First-principles data

Compound	Space group	Case	Functional	Proportion of nitrogen p states at the bottom of the conduction band of a free-standing single layer [%]
HfNI	P2_1/m, monoclinic	orbitals: Hf I N	r²SCAN+D4	5